Simulation summary

r²SCAN run on YW₄C₄ (#87) finished: magnetic moment = 0.0 μB/atom
r²SCAN run on CaNbO₂F (#57) finished: magnetic moment = 0.0 μB/atom
r²SCAN run on Cs3AlO3 (C2/m) finished: magnetic moment = 0.0 μB/atom
r²SCAN run on MgAl (#187) finished: magnetic moment = 0.0 μB/atom
r2SCAN+U run on BeNiAs₂O₇ (#1) (remark: the magnetic order is undecided) finished: magnetic moment = 0.2 μB/atom
r²SCAN run on V₇CrFe₈Sb₈ (#216) finished: magnetic moment = 0.0 μB/atom
r2SCAN+U run on FeNbO4 (P21/c) finished: magnetic moment = 0.0 μB/atom
r2SCAN+U run on ZnMo₂O₄ (#74) finished: magnetic moment = 0.0 μB/atom
HSE06+D3 run on ordered InSb₀.₅As₀.₅ (#115) finished: magnetic moment = 0.0 μB/atom
r²SCAN run on Cd3Zn5Br16 (C2) finished: magnetic moment = 0.0 μB/atom
r²SCAN run on Heusler DyCu₂In (remark: 4f moments left out) finished: magnetic moment = 0.0 μB/atom
r²SCAN run on MgIr2Se4 (Fd-3m) finished: magnetic moment = 0.0 μB/atom
r2SCAN+D4 run on ZrNb₂ (#194) finished: magnetic moment = 0.0 μB/atom
r²SCAN run on Ti₂Ir₄BeZn (#166) finished: magnetic moment = 0.0 μB/atom
r²SCAN run on Ag (#220) finished: magnetic moment = 0.0 μB/atom
r2SCAN+rVV10 run on ZrNb2WO4(AsO4)4 (Pm) finished: magnetic moment = 0.0 μB/atom
optB86b-vdW run on LiTa2B2N2 (R-3m) finished: magnetic moment = 0.0 μB/atom
r²SCAN run on Hf2TiO6 (P21/c) finished: magnetic moment = 0.0 μB/atom
r²SCAN run on Ni5Be4Si4 (P-43m) finished: magnetic moment = 0.0 μB/atom
r2SCAN+rVV10 run on alpha-TaO(PO₄) finished: magnetic moment = 0.0 μB/atom
r2SCAN+rVV10 run on TiNb2O (C2) finished: magnetic moment = 0.0 μB/atom
r²SCAN run on Pt₄Zn₃Al (#139) finished: magnetic moment = 0.0 μB/atom
r²SCAN run on Ga₂Ti₂O₇ (#12) finished: magnetic moment = 0.0 μB/atom
HSE06 run on InAl3N4 (Pmn21) finished: magnetic moment = 0.0 μB/atom